Calculated properties

Ir in Fm3̄m, cubic, kink in a close-packed, triangular-microfaceted step of type B bounding the (111) terrace, derived from the unreconstructed high-index (9 11 5) face with one kink every 6.8 Å and 7.8 Å wide terraces | r2SCAN+rVV10 on rescaled PBEsol geometries (remark: this method missed its lab check; not converged with the slab's thickness or the k-mesh) | kink formation energy E_k 351 meV | estimated mean kink–kink distance for noninteracting thermal kinks at T = 25 °C 110000 nm | estimated mean kink–kink distance for noninteracting thermal kinks at T = 200 °C 740 nm | estimated mean kink–kink distance for noninteracting thermal kinks at T = 400 °C 57 nm
isolated B⁰–Ta⁰ atom pair, for the lowest-energy unrestricted determinant found | scalar-relativistic r2SCAN | ⟨S²⟩ at 1 Å 2.02 | ⟨S²⟩ at 1.1 Å 2.05 | ⟨S²⟩ at 1.2 Å 2.06 | ⟨S²⟩ at 1.3 Å 2.06 | ⟨S²⟩ at 1.4 Å 2.05 | ⟨S²⟩ at 1.5 Å 2.02
amorphous InGaZnO4 of low density (5.24 g/cm³), Ga atom (bonded to 5 O at 1.87 to 1.97 Å), defect-free, quenched sample 1 | LAK on r2SCAN geometries (remark: such values missed their lab check; a learned potential made the glass) | gallium-71 quadrupolar coupling C_Q 10.3 MHz
Si in Fd3̄m, cubic, Zn_i at the Lomer dislocation, Burgers vector 1/2⟨110⟩, line along ⟨110⟩, glide plane (001), core structure: 5/7 ring, one defect per 15.4 Å of line | HSE06 on r2SCAN geometries (remark: not checked against measurements; the crystal between the cell's cores is strongly sheared) | thermodynamically stable defect charge state at the core, midgap Fermi level 0.00 e | most stable charge state in the bulk with the Fermi level at mid-gap 1 e | bulk defect level (+2/+1) above E_v 0.34 eV | bulk defect level (+1/0) above E_v 0.74 eV
(110) CuI, top Cu atom (originally bonded to 3 I) carrying 1 TMEDA (TMEDA = tetramethylethylenediamine), cell area 1.52 nm² | r2SCAN+rVV10 (remark: includes a rearrangement of the surface) | Bader charge on Cu 0.47 e | Q_Bader(ligands, total) 0.14 e | Δz(Cu), outward positive 1.96 Å | shortest bond distance from the Cu atom to the surface 2.55 Å | N_b(Cu–surface), remaining 2
4H-SiC, Ca atom occupying a Si lattice site, 4H polytype, quasicubic silicon site, -2 charge state | PBEsol (remark: from a small supercell, whose images affect the defect strongly) | minimum principal value of the onsite force-constant tensor Φ_ii of the calcium atom 14.2 eV/Å² | on-site force constant of Ca along the intermediate principal axis 16.6 eV/Å² | Ca self-force constant along the stiffest principal axis 16.6 eV/Å²
Mo-terminated A15 Mo3Si(001) / 4 atomic planes of hcp Ru(0001) / Mo-terminated A15 Mo3Si(001) junction, bottom-up layer order, 4:15:4 surface meshes in the common cell, largest strain 1.4%, in-plane misorientation of close-packed rows 14° between layers 1 and 2 and 14° between layers 2 and 3 | RPBE (remark: the same calculation in r2SCAN missed its lab check; an idealized interface) | interfacial work of adhesion between Ru and the overlying Mo₃Si 3.07 J m-2
otherwise H-covered Si(001)-2×1, with its top two layers of Ge, reaction Cl* + H* → HCl(g) (recombinative desorption) at the two atoms of one dimer (Ge-Cl and Ge-H), surface supercell of 2.36 nm² | RPBE//r2SCAN+rVV10 (remark: not checked against measurements) | overall reaction energy, products separated 1.42 eV | reaction energy, final state = products on the surface before desorption 1.45 eV | energy of desorption of the gaseous product -0.03 eV
gas-phase reaction Ru(Me-amd)2(CO)2 → Ru(Me-amd)(CO)2 + Me-amd, Me-amd: N,N'-dimethylacetamidinate | ωB97M(2)//PBE0-D3(BJ) (remark: not checked against measurements) | heat of reaction, ΔH, at 298 K 330.5 kJ mol⁻¹
isolated Lu⁰–Pt⁰ atom pair, for the lowest-energy unrestricted determinant found | scalar-relativistic r2SCAN | net number of unpaired electrons at 0.45 Å 1 | net number of unpaired electrons at 0.5 Å 1 | net number of unpaired electrons at 0.7 Å 3 | net number of unpaired electrons at 0.8 Å 3 | net number of unpaired electrons at 0.9 Å 3 | net number of unpaired electrons at 1 Å 1
non-crystalline ZrO₂, reaction Zr-O + NH3 → Zr-NH2 + H-O of one molecule with one Zr-O bond, in the reaction product formed at one typical 2.04 Å bond, where the attacked Zr had 6 O ligands and the departing O bound 3 Zr at 106° and 142° to that bond | r2SCAN+rVV10 (remark: a learned potential made the glass; other bonds change too; the molecule splits at another bond first; the attacked bond doesn't fully break) | q_Bader(attacked Zr) 2.65 e | Bader charge on the leaving O atom -1.30 e | AIM charge on the nitrogen atom from the reactant molecule -1.51 e | AIM charge on the hydrogen atom being transferred 0.62 e
RuO₄ adsorbed on the clean, buckled-dimer Ge(100)-p(2×2) surface, non-dissociative adsorption, θ = 0.78 nm⁻² | rev-vdW-DF2//r2SCAN+rVV10 (remark: the same calculation in r2SCAN+rVV10 missed its lab check) | binding energy to the surface (negative if bound) -2.63 eV